{"compound": "diffusion of the pair of substitutional P and a vacancy on Si sites along the (211) twin boundary in C11b WSi2", "method": "DFT (PBEsol)", "remark": "not checked against measurements", "ΔE_seg (reference: same defect in bulk WSi2, negative = segregation favored) [eV]": -0.60}